{"compound": "gas-phase dissociative ionization e⁻ + CH2SiMe3 → CH3Si(CH2)CH3⁺ + CH3 + 2 e⁻", "system": "parent molecule: trimethylsilylmethyl radical", "method": "ωB97M-V//ωB97X-D3(BJ)", "remark": "not checked against measurements", "thermochemical threshold at 0 K [eV]": 9.94}
{"compound": "excess Pb atom in non-crystalline Pd₇₈Cu₆Si₁₆", "system": "initially placed in the largest voids and relaxed, averaged over sites", "method": "RPBE on r2SCAN geometries", "remark": "not checked against measurements; a learned potential made the glass", "solution energy with bulk lead as the reference state [eV]": -0.02, "solution energy at the easiest hop's saddle against bulk Pb [eV]": 1.08}
{"compound": "rhodium silicide (RhSi)", "space_group": "Pnma, orthorhombic", "system": "Co-for-Si substitution (Co_Si)", "method": "GGA-PBEsol", "remark": "not checked against measurements", "formation energy relative to the most stable Co site in the extreme Rh-rich limit, where a native defect has zero formation energy [eV]": 0.00, "formation energy relative to the most stable Co site in the extreme Si-rich limit, where a native defect has zero formation energy [eV]": 4.99, "formation energy relative to the most stable Co site, at the midpoint of the chemical potential range [eV]": 1.97}
{"compound": "amorphous In-Ga oxide (In:Ga = 1:1)", "system": "O atom (bonded to 2 In and 2 Ga; 3.72 Å from the defect) at interstitial H (charge +1; as a hydroxyl; nearest metals Ga at 2.4 Å, In at 2.6 Å, Ga at 2.9 Å, In at 3.0 Å and In at 3.2 Å)", "method": "r²SCAN", "remark": "such values missed their lab check; a learned potential made the glass; the sign means little, as η is near 1", "electric quadrupole coupling constant C_Q of the O-17 nucleus [MHz]": 2.68, "asymmetry ηQ of the quadrupole coupling tensor": 0.99}
{"compound": "gas-phase formation of Ti(NH₂NH)F₃ and HF from TiF₄ and N₂H₄ by protonolysis", "method": "ωB97X-D3(BJ)", "length of the newly formed Ti–N bond in the first product [Å]": 1.85, "Ti-N Mayer BO (bond formed, product 1)": 1.29, "q_Hirshfeld(Ti) in product 1 [e]": 0.67, "r(H–F) for the bond formed in the second product [Å]": 0.93, "H-F Mayer BO (bond formed, product 2)": 0.97}
{"compound": "a-InGaZnO₄ model prepared by cooling at 270 K/ps", "system": "O atom (bonded to 2 Ga and 2 Zn; 3.60 Å from the defect) at an O vacancy holding one H (charge -1; as H on metal; the missing O was bonded to 1 In, 1 Ga and 2 Zn; nearest metals Zn at 1.8 Å, In at 2.0 Å, Ga at 2.2 Å, Zn at 2.3 Å and In at 3.4 Å)", "method": "r²SCAN", "remark": "such values missed their lab check; a learned potential made the glass; it may ionize in a larger cell; metals trap two of the electrons, and in HSE06 such forms are almost never as stable as charge +1; includes a lasting rearrangement of the glass", "electric quadrupole coupling constant C_Q of the O-17 nucleus [MHz]": 4.38, "asymmetry ηQ of the quadrupole coupling tensor": 0.82}
{"compound": "polar orthorhombic HfO₂ (space group Pca2₁)", "system": "(111) film, 0% epitaxial strain", "method": "HSE06 on r2SCAN+rVV10 geometries", "remark": "not checked against measurements", "calculated band gap [eV]": 6.14}
{"compound": "amorphous Ga2O3", "system": "Ga atom (neighbours O at 1.83, 1.87 and 1.91 Å; H at 1.54 Å; nearest metal Ga at 3.10 Å; 1.54 Å from the defect) at interstitial H (charge -1; as H on metal; nearest metals Ga at 1.5 Å, Ga at 1.9 Å, Ga at 2.9 Å, Ga at 3.2 Å and Ga at 3.3 Å)", "method": "LAK ΔSCF on r2SCAN geometries", "remark": "not checked against measurements; a learned potential made the glass; usually not the lowest form at this charge; without the cell's charged background, about 0.2 eV higher per unit of positive charge", "XPS chemical shift ΔEb of the Ga 2p level relative to its mean in the defect-free film [eV]": -0.18}
{"compound": "shorted capacitor of wurtzite Al0.67Sc0.33N (0001) on Pt(111) and under Ti-ended TiN(111)", "system": "8 cation planes thick, ordered alloy with zigzag chains of the rarer cation, fcc Pt and rock-salt TiN strained to fit the film, abrupt single-domain model, polarized away from the top interface", "method": "r2SCAN+rVV10", "remark": "not checked against measurements; the top electrode is strained by up to 5.6%", "P⊥(mid-film)/P⊥(bulk) [%]": 107}
{"compound": "molybdenum disilicide (MoSi₂)", "space_group": "I4/mmm, tetragonal", "system": "decohesion between adjacent (100) planes, C11b, Mo–Si/Mo–Si cleavage, interplanar distance 1.60 Å at the cut", "method": "PBEsol on rescaled r2SCAN geometries", "remark": "not checked against measurements", "ideal work of separation to form two surfaces relaxed with (1×1) periodicity [J m⁻²]": 5.92, "unrelaxed cleavage energy (total for both faces) [J m⁻²]": 6.18, "critical stress σc for rigid cleavage, estimated at the r²SCAN peak-stress opening [GPa]": 43.2}
{"compound": "an O vacancy near the interface of amorphous HfO2 on amorphous Al2O3", "system": "0.5 Å into the amorphous HfO2 from interface 2, at a site bonded to 1 Al + 3 Hf", "method": "r²SCAN", "remark": "one site in one model; shallow levels aren't counted; a lower structure may be missing", "q(EF = E_VBM), a-HfO₂ [e]": 2, "stable charge state with the Fermi level at the conduction band minimum of a-HfO₂ [e]": -2}
{"compound": "amorphous In-Ga-Zn-O (In:Ga:Zn = 4:2:3)", "system": "O atom (bonded to 3 In; 2.77 Å from the defect) at an O vacancy holding two H (charge +2; as one H on metal and a hydroxyl; the missing O was bonded to 3 In; nearest metals In at 2.1 Å, In at 2.5 Å, Zn at 2.8 Å, In at 2.9 Å and Zn at 3.4 Å)", "method": "r²SCAN", "remark": "not checked against measurements; a learned potential made the glass; without the cell's charged background, about 0.2 eV higher per unit of positive charge; with the core hole its sign may differ", "O 1s binding energy shift in the initial-state approximation, relative to the O mean in the pristine film [eV]": -0.03, "O 1s binding energy shift in the initial-state approximation, relative to the same atom without the defect [eV]": 0.15}
{"compound": "NEt3 adsorbed on Mo(110), with half a layer of O in threefold hollows (2×1)", "system": "associative (non-dissociative) adsorption at 0.89 nm⁻²", "method": "rev-vdW-DF2", "remark": "not checked against measurements", "adsorbate binding energy Eb (more negative = stronger binding) [eV]": -0.79}
{"compound": "a-SiN:H with 20 at.% H (Si₄₄N₆₂H₂₆ model)", "system": "one He atom, most stable site in a single supercell, center 2.11 Å from the nearest unperturbed host atom, shortest guest–host distance d(He–H) = 2.13 Å", "method": "r2SCAN on r2SCAN+rVV10 geometries", "remark": "not checked against measurements; the glass is a bond-switching model", "solution energy (relative to the free gas, negative if bound) [eV]": 0.10}
{"compound": "gaseous Mo(OAc)3", "system": "name: tris(acetato)molybdenum", "method": "ωB97M-V//ωB97X-D3(BJ)", "contribution of molybdenum 4d atomic orbitals to the molecular orbital that loses an electron on vertical ionization [%]": 80, "contribution of oxygen 2p atomic orbitals to the molecular orbital that loses an electron on vertical ionization [%]": 14, "rms radius of the orbital vacated by ionization without geometry relaxation [Å]": 1.3}
{"compound": "an O vacancy in amorphous Ga-Zn oxide (Ga:Zn = 2:1)", "system": "168-atom sample no. 2", "method": "DD-PBE0 + transition-state theory with r2SCAN prefactors", "remark": "a learned potential made the glass; not checked against measurements", "lg(D / cm² s⁻¹) at 100 °C, Fermi level at EC, with trapping at charge 0": -45.3, "lg(D / cm² s⁻¹) at 200 °C, Fermi level at EC, with trapping at charge 0": -35.7, "lg(D / cm² s⁻¹) at 300 °C, Fermi level at EC, with trapping at charge 0": -29.4, "lg(D / cm² s⁻¹) at 400 °C, Fermi level at EC, with trapping at charge 0": -25.0}